a 4-atom Pd cluster on hydroxylated monoclinic HfO2(-111), with 2.3 terminal OH and 2.3 bridging OH per nm², lowest heaped or upright form by r2SCAN+rVV10 (remark: may include a change of the surface itself) → shortest Pd-Pd distance within the cluster 2.53 Å, shortest distance to a surface O atom 2.13 Å, net Bader charge on the cluster -0.04 e, net Hirshfeld spin moment on the cluster 1.8 μB, adhesion energy against the free cluster frozen in this shape (positive if bound) 3.85 eV